- Sr6Au9Ag3Al10Cd2 [P2], close pair: BEEF-vdW (remark: doubtful: it includes the strain energy of another functional's geometry) energy change ΔE on forming the pair from isolated defects 0.018 eV
- NiYLa2 [P4mm, #99], iron replacing nickel (Fe_Ni), 1-in-8 replacement: PBEsol density of states within about 0.4 eV of the Fermi energy 1.253 states/eV per atom
- PtMo2Nb [Ama2, #40], (110) slab, thickness t = 10.2 Å: MACE-MPA-0 (machine-learned potential) E_surf 2.46 J/m²
- Zn3Cd2MgS6 [Cm, #8]: r²SCAN lattice constant a 14.61 angstrom, unit-cell parameter b 3.942 angstrom, lattice constant c 9.483 angstrom
- Ag2Ca3 [P4/mbm, #127]: r²SCAN density of states within about 0.2 eV of the Fermi energy 0.735 states/eV per atom
- CoRuMgGe [F-43m, #216], neutral vacant magnesium site (Va_Mg), 32-atom supercell, elemental reference states: r²SCAN+rVV10 formation enthalpy 1.74 eV
- ZrS3 [P21/m, #11], vanadium replacing zirconium, 1-in-8 replacement: BEEF-vdW net spin magnetization integrated over the cell 0.999 μB, maximum local spin moment 1.088 μB
- Rh3MnTi4 [P4/mmm, #123], (110) slab, thickness t = 10.5 Å: r²SCAN calculated energy band gap 0.00 eV
- InPd7Sb2As2 [C2/m, #12], (100) slab, thickness t = 8.1 Å: SCAN+rVV10 (remark: doubtful: it includes the strain energy of another functional's geometry) E_surf 1.20 J/m²
- Zn2Hg3Se5 [Cm, #8], bismuth replacing mercury (Bi_Hg) (site 2 of 3), 1-in-9 replacement: r²SCAN lattice constant a 14.13 angstrom, unit-cell parameter b 4.189 angstrom, lattice constant c 10.31 angstrom, mean distance between the dopant and its 4 nearest neighbours 2.859 angstrom, change in cell volume per atom 1.700 %
- TaZrTiSe6 [R3, #146]: LDA (remark: doubtful: it includes the strain energy of another functional's geometry) ΔHf -1.09 eV per atom
- CdAt2 [P-3m1], sheet, 1 layer: HSE06+D3 CBM depth below vacuum 3.55 eV
- AlZnV4C2 [P-6m2, #187], (11-20) slab, thickness t = 7.2 Å: PBEsol density of states within about 0.2 eV of the Fermi energy 0.829 states/eV per atom
- Ba2H3I [P-3m1, #164], neutral interstitial fluorine (F_i), 24-atom supercell: PBEsol calculated largest energy gap near the Fermi level 1.293 eV, calculated HOMO-LUMO energy gap ΔEHL 0.092 eV
- GaZr3Hf3Sb2 [P-62m, #189]: PET-OMAD-S (machine-learned potential) (remark: without LO-TO splitting) highest Γ-point phonon frequency 261 cm⁻¹
- Cu2BaGeS4 [P3121, #152], neutral vacant copper site (Va_Cu), 24-atom supercell: BEEF-vdW (remark: doubtful: the moment doesn't fit the electron count, so bands are partly filled on this k-mesh) net spin magnetization integrated over the cell 0.740 μB, maximum local spin moment 0.112 μB
- SnGa3Ni4Sr2 [C222, #21], copper replacing nickel (Cu_Ni) (site 2 of 3), 1-in-12 replacement: PET-OMat-S (machine-learned potential) substitution energy E_sub 0.22 eV
- MgLiCsS2 [I-4m2, #119], (100) slab, thickness t = 4.2 Å: HSE06 CBM depth below vacuum 1.41 eV
- MnCoO4 [C2/m]: r²SCAN maximum local spin moment 2.678 μB
- HgPo [P3121]: PBEsol (remark: without LO-TO splitting) highest Γ-point phonon frequency 139 cm⁻¹
- In2Sc3Se6 [C2/m, #12], (010) slab, thickness t = 17.3 Å: HSEsol (remark: doubtful: it includes the strain energy of another functional's geometry) E_surf 0.81 J/m²
- Sn3AlCa4 [C2/c, #15]: HSE06 density of states within about 0.4 eV of the Fermi energy 0.187 states/eV per atom
- NiRhFeMo [I-4m2, #119]: PBEsol calculated energy band gap 0.00 eV
- Fe6V7 [R-3m, #166], (10-11) slab, thickness t = 11.9 Å: PBEsol (remark: doubtful) E_surf 3.28 J/m²